r²SCAN+rVV10 gives the reaction O-AlMeCl* + H2O → O-AlCl(OH)* + CH4 (co-reactant's ligand exchange; following O-H* + AlMe2Cl → O-AlMeCl* + CH4; the grafted Al is bonded to two O and one OH of the surface) on hydroxylated m-HfO$_2$(001) (7.6 bridging OH nm⁻²) (1.06 nm² surface cell) a length of the new Al-O bond in the product of 1.72 Å and a length of the new H-O bond in the product of 0.96 Å.